DFT results

Q: What does r2SCAN give for Na substituting for Sr in SrB6 (Pm-3m) (1 in 8)?
A: The a is 4.185 Å, the average bond length at the dopant site (24 nearest neighbors) is 3.072 Å and the ΔV_atom/V_atom is -0.354 %.

Task: estimate the r2SCAN result for Sr2MgAl7 (P-4m2).
Answer: a 4.455 Å and unit cell dimension c 11.49 Å

Q: What does r2SCAN give for Au3Cu5Sn8 (P-3m1)?
A: The a is 4.227 Å and the unit cell dimension c is 20.82 Å.

Q: What does r2SCAN give for a Mg_Si center in tetragonal ditantalum silicide (I4/mcm) (12.5% Mg substitution)?
A: The a is 6.203 Å, the unit cell dimension c is 5.068 Å, the average bond length at the dopant site (10 nearest neighbors) is 2.671 Å and the ΔV_atom/V_atom is 1.501 %.

Task: estimate the HSE06 result for orthorhombic Ge2Si (Cmc2_1).
Answer: a 11.81 Å, lattice constant b 6.818 Å, unit cell dimension c 6.500 Å, theoretical density 4.399 g/cm3, mean nearest-neighbor separation 2.405 Å and smallest separation between two non-hydrogen atoms 2.395 Å

Task: estimate the r2SCAN result for a Hf_Sc center (site 2 of 3) in monoclinic Sc8C5 (C2/m) (1/16 substitution).
Answer: a 11.11 Å, lattice constant b 6.599 Å, unit cell dimension c 7.938 Å, average bond length at the dopant site (3 nearest neighbors) 2.155 Å and ΔV_atom/V_atom -0.429 %

Task: estimate the r2SCAN result for an In_Sn center in cubic SnTi3 (Pm-3n) (1/8 substitution).
Answer: a 5.229 Å, average bond length at the dopant site (12 nearest neighbors) 2.935 Å and ΔV_atom/V_atom 0.080 %

Task: estimate the r2SCAN result for a Nb_In center in Cu3Au-type InPt3 (1/8 substitution).
Answer: a 4.008 Å, average bond length at the dopant site (12 nearest neighbors) 2.782 Å and ΔV_atom/V_atom -0.455 %